{"compound": "acetone adsorbed on bare TiN(100)", "system": "0.86 intact molecules per nm²", "method": "vdW-DF2", "shortest adsorbate–surface O–Ti distance [Å]": 1.85}
{"compound": "SO2 adsorbate on a clean TiSi2(001) substrate (C54 phase)", "system": "0.64 intact molecules per nm²", "method": "rev-vdW-DF2", "remark": "the thin slab distorts; the surface is metastable, as it has a lower form; at best metastable, as a reacted form is lower in r2SCAN+rVV10", "shortest adsorbate–surface O–Ti distance [Å]": 2.03}
{"compound": "EtOH adsorbed on hydroxylated anatase TiO2(001), with 4.7 terminal OH per nm²", "system": "0.78 intact molecules per nm²", "method": "r²SCAN+rVV10", "remark": "the real surface's reconstruction is left out", "shortest adsorbate–surface O–Ti distance [Å]": 2.16, "largest change in C–O bond distance upon adsorption [Å]": 0.026, "largest change in C–H bond distance upon adsorption [Å]": -0.011}
{"compound": "H2O2 on clean Ti(0001)", "system": "coverage 0.84 per nm², reacted: split into 2 × OH (on Ti), 1 O-O bond opened", "method": "rev-vdW-DF2", "remark": "the program warned about an electronic state", "shortest adsorbate–surface O–Ti distance [Å]": 2.09}
{"compound": "H2O on an initially clean (100) surface of TiC", "system": "0.82 intact molecules per nm²", "method": "RPBE", "shortest adsorbate–surface O–Ti distance [Å]": 2.44}